[DFT (r2SCAN)] Si, F on a lattice site, charge +1, F relaxed off the site: closest F···Si contact distance among Si atoms adjacent to F or to its site before relaxation = 1.65 angstrom, interatomic distance from F to each of its 2nd to 4th nearest Si among the neighbours of F and of its original site = 2.90 angstrom
[DFT (r2SCAN)] 4H-SiC in P63mc, F on C's site, 4H polytype, hexagonal (h) C site, charge -1, F relaxed off the site: closest F···Si contact distance among Si atoms adjacent to F or to its site before relaxation = 1.64 angstrom, F–Si stretching force constant for the nearest Si among the neighbors of F and of its initial site = 19.5 eV/Å², d(F–Si) for the 2nd closest Si neighboring F or its starting site = 2.38 angstrom, spring constant for stretching between fluorine and the 2nd closest silicon atom adjacent to it or to its initial position = -0.9 eV/Å², d(F–Si) for the 3rd closest Si neighboring F or its starting site = 2.44 angstrom, stretching constant k(F–Si) for the 3rd nearest Si among atoms neighboring F or its starting site = 0.9 eV/Å²